Simulation summary

With ωB97M-V/SMD//B3LYP-D4 with no outer waters, we obtain for the aqueous conversion of [Zr(HPO4)(OH)3(H2O)2]⁻ (distorted octahedral, singlet, ligand bound by 1 phosphoryl O, protonated at phosphoryl O) to [Zr(H2PO4)(OH)4(H2O)]⁻ (octahedral, singlet, ligand bound by 1 phosphoryl O, protonated at phosphoryl O ×2) (balanced by liquid water; ligand, in any protonation state: phosphate) (remark: not checked against measurements) a standard-state Gibbs free energy change (25 °C) of 9.3 kJ/mol.
Calculations on tetragonal SrCu₂Si₂ (I4/mmm, #139) (single-crystalline, (101) top surface, I ∥ [010], specularity parameter p = 0 at all surfaces) with r2SCAN + a Boltzmann size-effect model (remark: not checked against measurements; its bulk resistivity comes from a calculation that missed its lab check) yield a film resistivity ρ at t = 5 nm, T = 295 K of 26.3 micro-ohm cm, a film resistivity ρ at t = 10 nm, T = 295 K of 19.0 micro-ohm cm and a film resistivity ρ at t = 20 nm, T = 295 K of 15.1 micro-ohm cm.
Calculations on (Sc, Nb):Hf₀.₅Zr₀.₅O₂, antipolar orthorhombic Pbca, Sc/(all cations) = 12.5%, Nb/(all cations) = 12.5% (zero stress, one Hf₁₂Zr₁₂Sc₄Nb₄O₆₄ special quasirandom structure (SQS)) with r2SCAN+rVV10 yield an average effective coordination number of Nb of 6.6, an average length of bonds to Nb of 2.047 Å, an average effective coordination number of O of 3.4 and an average length of bonds to O of 2.123 Å.
With transition-state theory on HSE06-D3(BJ)//r2SCAN+rVV10, we obtain for the reaction O-H* + Ru(EtCp)2 → O-Ru(EtCp)* + EtCpH (Ru(EtCp)2 = bis(ethylcyclopentadienyl)ruthenium) at a full inhibitor layer of aniline (bound by aniline + OH* → C6H6N* + H2O; 2.7 per nm²) on amorphous TiO₂ with 4.1×10¹⁴ OH/cm² (surface cell area 1.46 nm², p = 10 Pa) (remark: not checked against measurements; one patch of a glass that a learned potential made; with estimated vibrations) a log10 of the site-normalized net reaction rate in s⁻¹ at 150 °C, with competing channels neglected of -22.4, a log10 of the site-normalized net reaction rate in s⁻¹ at 250 °C, with competing channels neglected of -18.4 and a log10 of the site-normalized net reaction rate in s⁻¹ at 350 °C, with competing channels neglected of -15.7.
Calculations on O on N's site in beta-Si3N4 (P63/m) (on the N site with 3 Si neighbours at a mean 1.73 Å, net spin 0 μB at charge +1 and 1 μB at charge 0) with HSE06 (remark: one charge is never the lowest (negative U); one vibration describes it poorly; such barriers missed their lab check, and real ones can be far lower) yield a hole capture barrier E_b (classical, CCD, initial charge state q = 0) of 0.72 eV.
With r2SCAN-D4//ωB97X-D3(BJ), we obtain for the gas-phase dissociation CuCl(SMe2) → CuCl + Me2S (remark: not checked against measurements) a bond dissociation energy D_0 of 2.06 eV.
With rev-vdW-DF2, we obtain for N₂H₄(ads) → NH₂NH(ads) + H(ads) on Rh(111) at a Cl precoverage of 6.0 nm⁻² (cell cross-section 1.01 nm^2) (remark: not checked against measurements) a reaction energy with each species adsorbed separately of 0.27 eV.
With PBEsol, we obtain for Pca2₁ ZrO₂ with 12.5% Sc on cation sites and 6.25% F on anion sites (zero stress, one Zr₂₈Sc₄O₆₀F₄ special quasirandom structure (SQS)) (remark: not checked against measurements) a unit-cell edge length a of 5.249 Å, a lattice constant b of 5.046 Å and a unit-cell edge c of 5.079 Å.